| Crystal | Space group | Theory | Remark | Result |
|---|---|---|---|---|
| FeInF6 | R-3, no. 148 | r2SCAN+U | - | density 4.35 g/cm³; energy above competing phases 7 meV/atom |
| NaAuSi | Imma, no. 74 | r2SCAN+rVV10 | - | density 6.23 g/cm³; cohesive energy 3.39 eV/atom; states at Fermi level 0.131 per eV per atom |
| La2V2O3S2 | I4/mmm | r2SCAN | - | largest atomic moment 1.90 μB; magnetisation 0.00 T; lead of parallel spins over the best other order -393 meV per magnetic atom |
| Li8N2Se | I41md, no. 109 | r2SCAN | - | magnetic moment 0.0 μB/atom |
| IrCdIn2 | Cmcm, no. 63 | r2SCAN | - | bulk modulus 96 GPa |
| SrHg3F8 | Pm-3m, no. 221 | PBE0 | - | volume 15 Å³/atom |
| GdRe4GeB | Cmmm, no. 65 | r2SCAN | - | bulk modulus 241 GPa |
| K2NiCoF6 | P4/mmm, no. 123 | PBE | - | density 3.77 g/cm³; energy above competing phases 0 meV/atom; cohesive energy 4.05 eV/atom |
| LaGdCoAlO6 | Pm, no. 6 | r2SCAN+U | the magnetic order is undecided | magnetic moment 0.7 μB/atom |
| LiSrWF8 | I-4 | r2SCAN+U | - | largest atomic moment 0.50 μB; magnetisation 0.08 T; lead of parallel spins over the best other order 0.0 meV per magnetic atom |
| MoF4 | Fddd, no. 70 | r2SCAN+rVV10 | - | volume 11 Å³/atom |
| TaWFeB2 | Cmmm, no. 65 | r2SCAN | - | magnetisation μ0M in r2SCAN 0.00 T |
| Cs3LaF6 | P21/c, no. 14 | PBE | - | magnetic moment 0.0 μB/atom |
| LiHSO4 | P21 | PBE | - | magnetic moment 0.0 μB/atom |
| Na3Mn2Sb3O12 | P1 | r2SCAN+U | - | volume 12 Å³/atom |
| Th2W2Fe15 | R-3m, no. 166 | r2SCAN | - | largest atomic moment 2.83 μB; magnetisation 1.50 T; size of the spin polarisation at Fermi level 40 %; lead of parallel spins over the best other order 177 meV per magnetic atom |
| antifluorite K2Se | Fm-3m | r2SCAN+rVV10 | - | computed band gap 2.5 eV |
| CsLiThSe3 | Cmcm | r2SCAN | - | density 5.25 g/cm³; energy above competing phases -38 meV/atom; cohesive energy 4.48 eV/atom |
| AgNiF3 | R-3c, no. 167 | r2SCAN | - | largest atomic moment 1.69 μB; magnetisation 0.00 T; lead of parallel spins over the best other order -85 meV per magnetic atom |
| Na2Al2O(BO3)2 | P312, no. 149 | r2SCAN | - | magnetic moment 0.0 μB/atom |
| InWO4 | P-1, no. 2 | r2SCAN | - | bulk modulus 186 GPa |
| Li2ScTl | Fm-3m, no. 225 | r2SCAN | - | density 6.14 g/cm³; energy above competing phases 30 meV/atom; cohesive energy 2.57 eV/atom; states at Fermi level 0.22 per eV per atom |
| BaBiCuS3 | Cmcm, no. 63 | HSE06 | - | computed band gap 2.2 eV |
| KAuSe2 | P2/m, no. 10 | HSE06 | - | computed least direct gap 1.41 eV |